Simulation summary

TM gives PdAgN2 [R-3m, no. 166] an electronic DOS in a window of about ±0.2 eV centered on the Fermi energy of 0.889 states/eV per atom and a mean carrier speed at the Fermi energy of 2.422 10⁵ m/s.